Computed values

Q: What does DFT (r2SCAN) give for Pd on Ti's site in tetragonal PbTiO3 (P4mm) (remark: this charge state isn't settled)?
A: The shortest Pd–O bond length, q = +2 is 1.96 angstrom and the Pd displacement from the ideal lattice site, charge state +2 is 0.40 angstrom.

Task: estimate the DD-RSH-CAM result for palladium substituting for barium in rhombohedral BaTiO3.
Answer: shortest Pd–O bond length, q = +2 1.85 angstrom, Pd displacement from the ideal lattice site, charge state +2 1.07 angstrom, shortest Pd–O bond length, q = +1 1.91 angstrom, Pd displacement from the ideal lattice site, charge state +1 1.35 angstrom, shortest Pd–O bond length, q = 0 2.02 angstrom and Pd displacement from the ideal lattice site, charge state 0 1.50 angstrom